Simulation summary

| crystal | symmetry | system | theory | remark | defect formation energy [eV] |
|---|---|---|---|---|---|
| InGa3Al2N6 | P3m1 | neutral missing N atom (site 1 of 6), 36-atom supercell, elemental reference states | DFT (PBEsol) | doubtful: it includes the strain energy of another functional's geometry | 3.61 |
| InGa2N3 | P3m1 | neutral missing N atom (site 3 of 6), 36-atom supercell, elemental reference states | PET-OMat-S (machine-learned potential) | - | 0.83 |
| nickel | - | neutral native Ni interstitial, 27-atom supercell, elemental reference states | PET-OMat-S (machine-learned potential) | - | 5.66 |
| ZrWN2 | P3 | neutral missing Zr atom (6-fold site), 36-atom supercell, elemental reference states | MACE-MPA-0 (machine-learned potential) | - | 2.79 |